Calculated properties

a learned potential, harmonic, on a structure that the potential relaxed and DFT didn't run on Sr5Mg8Hg4SnAs12 [C2/m], element: Sn finished: frequency of the softest zone-centre optic mode with a machine-learning interatomic potential (negative when imaginary) = -9 cm^-1, ω_max(Γ) (MLIP, no LO-TO splitting) = 293 cm^-1, phonon ω_min over cell-doubling q (ML potential, < 0 if imaginary) = -10 cm^-1, most negative phonon frequency (MLIP, 0 if no imaginary modes) = -10 cm^-1, phonon ω_max (MLIP) = 304 cm^-1
a learned potential, harmonic, on a structure that the potential relaxed and DFT didn't run on Na17Li3H2(CH3)2(CN2)8 [P1] finished: frequency of the softest zone-centre optic mode with a machine-learning interatomic potential (negative when imaginary) = 60 cm^-1, ω_max(Γ) (MLIP, no LO-TO splitting) = 3118 cm^-1, phonon ω_min over cell-doubling q (ML potential, < 0 if imaginary) = 34 cm^-1, most negative phonon frequency (MLIP, 0 if no imaginary modes) = 0 cm^-1, phonon ω_max (MLIP) = 3118 cm^-1, first moment of the normalised phonon DOS from a machine-learned potential = 575 cm^-1
a learned potential, harmonic, on a structure that the potential relaxed and DFT didn't run on MnAl7Nb8O31F [Pm], element: F finished: frequency of the softest zone-centre optic mode with a machine-learning interatomic potential (negative when imaginary) = 71 cm^-1, ω_max(Γ) (MLIP, no LO-TO splitting) = 968 cm^-1, phonon ω_min over cell-doubling q (ML potential, < 0 if imaginary) = 47 cm^-1, most negative phonon frequency (MLIP, 0 if no imaginary modes) = 0 cm^-1, phonon ω_max (MLIP) = 1036 cm^-1, first moment of the normalised phonon DOS from a machine-learned potential = 428 cm^-1
a learned potential, harmonic, on a structure that the potential relaxed and DFT didn't run on Co21Cu6Al25Ge2 [R-3m] finished: frequency of the softest zone-centre optic mode with a machine-learning interatomic potential (negative when imaginary) = 93 cm^-1, ω_max(Γ) (MLIP, no LO-TO splitting) = 365 cm^-1, phonon ω_min over cell-doubling q (ML potential, < 0 if imaginary) = 43 cm^-1, most negative phonon frequency (MLIP, 0 if no imaginary modes) = 0 cm^-1, phonon ω_max (MLIP) = 375 cm^-1, first moment of the normalised phonon DOS from a machine-learned potential = 244 cm^-1